Computed values

BAs (F-43m) (in compression along [100], other stresses relaxed) was studied in DFT-PBEsol (remark: not checked against measurements), where its ideal compressive strength (first maximum of the true stress) equals 29.2 GPa and its engineering compression strain ε_peak corresponding to the peak stress equals 24 %.